## monoclinic In2Ga4O9 [C2/m], element: Ga
GIPAW in r2SCAN-L, on the structure from r2SCAN results
mean shift of ⁷¹Ga: 166 ppm
largest span of ⁷¹Ga's shielding: 77 ppm